Calculated properties

At the r²SCAN+rVV10//rev-vdW-DF2 level, the reaction Cu(dmap)2* → Cu(dmap)* + dmap* on Al-terminated θ-CuAl2(001) precovered with 10.9 O per nm² (1.83 nm² cell, dmap: 1-dimethylamino-2-propoxide) (remark: the same calculation in rev-vdW-DF2 missed its lab check on clean surfaces' barriers; the layer has a lower arrangement that the search missed; the surface itself rearranges; the layer rearranges into a higher form than its reference, and a lower one may exist; the clean surface was searched harder than the layer; it binds differently on the clean surface; the clean surface's cell may differ in width; the clean surface's value is doubtful) shows a transition-state energy relative to that on the clean surface, both referenced to the gas phase of 1.48 eV.
According to DD-PBE0 on HSE06 geometries, Ti on Si's site next to interstitial H in 4H-SiC (P63mc) (4H polytype, charge 0, spin 1/2, on the quasi-cubic site of Si, about Cs symmetry, nucleus: Si with 4 C at 1.88 to 1.91 Å, 3.39 Å from the atom with the most spin) (remark: this charge is never the stable one; the isotropic part lacks core polarization) has an A$_{iso}$(²⁹Si) of -15.5 MHz and an axial component b of the ²⁹Si hyperfine tensor (A∥ = a + 2b) of -0.98 MHz.
At the rev-vdW-DF2 level, the reaction Mo(PhEt)2* → Mo(cyclo[C(CHCH3)CHCHCHCHCH])(PhEt)* + H* on Mo(110) precovered with 9.1 H per nm² (1.75 nm² cell, PhEt: ethylbenzene) (remark: this method missed its lab check on clean surfaces' barriers) shows an activation energy (E$_a$) relative to the adsorbed reactant state of 0.33 eV.
According to DFT-r2SCAN, interstitial As in zinc-blende GaAs (F-43m) (net spin 0 μB at charge +1 and 1 μB at charge 0, in a metastable form at charge 0) (remark: this method missed its lab check) has a (+1/0) CTL above the VBM of 0.80 eV and a (+1/0) CTL below the CBM of 0.16 eV.
At the HSE06 on r²SCAN geometries level, an In atom (bonded to 6 O at 2.12 to 2.23 Å) in amorphous InZnO_x (In/Zn = 2/1) (pristine, quenched model 6) (remark: such values missed their lab check, which had only other elements; a learned potential made the glass) shows a ¹¹⁵In NMR quadrupolar coupling parameter C_Q of -117 MHz.
According to LAK on r²SCAN geometries, an In atom (bonded to 5 O; to 6 O without the defect; 2.25 Å from the defect) at an O vacancy (charge 0; the missing O was bonded to 1 In, 1 Ga and 1 Zn; nearest metals Ga at 1.7 Å, Zn at 1.7 Å, In at 2.2 Å, In at 3.0 Å and Zn at 3.3 Å) in amorphous In-Ga-Zn-O (In:Ga:Zn = 2:1:3) (remark: such values missed their lab check, which had only other elements; a learned potential made the glass) has a ¹¹⁵In NMR quadrupolar coupling parameter C_Q of 184 MHz.
According to DFT-HSE06, the complex formed by a Sn-on-Hf substitution and a W-on-Hf substitution in monoclinic HfO$_2$ (charge -2, spin 1, about C1 symmetry, nucleus: O with 2 Hf at 2.05 to 2.09 Å and 1 W at 2.08 Å, 2.08 Å from the atom with the most spin) has an oxygen-17 hyperfine interaction tensor eigenvalue closest to zero of 2.71 MHz, an oxygen-17 hyperfine interaction tensor eigenvalue with the middle absolute value of -3.21 MHz, a principal component of A(¹⁷O) with the largest absolute value of 7.47 MHz and a core-polarization contribution to the ¹⁷O isotropic hyperfine coupling constant of 2.19 MHz.
At the PBEsol ΔSCF on r²SCAN+rVV10 geometries level, an F atom (bonded to 2 In of the surface; F-surface In 2.20 to 2.24 Å; one of 2 alike) of reacted NF3 (split into NO (with O from the slab, on O) and 3 × F (on In)) on C-type (bixbyite) In$_2$O$_3$(111) without adsorbates (0.56 nm⁻² coverage) (remark: not checked against measurements; other products may be lower) shows a F 1s core-level shift (CLS) from the line of F bound to N in gas-phase NF$_3$ of -5.87 eV.
According to r²SCAN+rVV10, a loss peak (mostly the antisymmetric Si-O stretch of O bonded to two Si) in the infrared difference spectrum (after less before, reacting groups only, field normal to the surface, 20 cm-1 line width) of the step O-SiMe3* + ZrCp(NMe2)3 → O-Zr(C5H5)(NMe2)2* + SiMe3(NMe2) (earlier: SiMe3(NMe2) binds at O-H and loses NMe2 as HNMe2) on (101)-oriented alpha-cristobalite SiO$_2$ with 4.9 Q3 Si-OH surface sites per nm² (simulation cell of 1.6 nm²) (remark: not checked against measurements; the product may have lower forms) has an IR intensity loss per cell (equivalent single line of the same peak height) of 300 km/mol.
At the LAK on r²SCAN geometries level, diamond (Fd-3m) with Ge on 3.12% of the C sites (5.5×10²¹ cm⁻³) (periodic array of neutral dopants, at the undoped r2SCAN lattice, no spin-orbit coupling) (remark: not checked against measurements) shows a scattering potential of the dopant for conduction electrons (product of cell volume and r.m.s. matrix element, wave vector change 1.25 Å⁻¹, 0.34 eV from the band edge) of 24 eV Å³.
According to RPBE//rev-vdW-DF2, I abstraction from CH$_3$CH$_2$I* forming C$_2$H$_5$* and I* on Ru(0001) functionalized with 2.5 acac per nm² (1.59 nm² cell, acac: acetylacetonate) (remark: the clean surface's cell may differ in width) has a transition-state energy relative to that on the clean surface, both referenced to the gas phase of 1.60 eV.
At the PBEsol ΔSCF on HSE06 geometries level, an Al atom (bonded to 4 N at 1.85 to 1.95 Å; 4.3 Å from the defect's centre; 1.3 Å into the Al0.25Ga0.75N from the interface at the N face (000-1) of Al0.25Ga0.75N) at interstitial H (charge +1; 5.1 Å into the Al0.25Ga0.75N from the interface at the N face (000-1) of Al0.25Ga0.75N) in a stack of Si$_3$N$_4$/Al$_{0.25}$Ga$_{0.75}$N structure with polar interfaces (remark: atoms' shifts narrowly missed their lab check; one small model of the interface; the frozen core made Al's shifts 12% off in test molecules) shows an Al 2p CLS vs. the same atom with the defect absent of 0.81 eV, an Al 2p core-level shift in the initial-state approximation, with respect to the same atom in the absence of the defect of 0.81 eV and a final-state component of the Al 2p CLS vs. the same atom in the defect-free cell of 0.00 eV.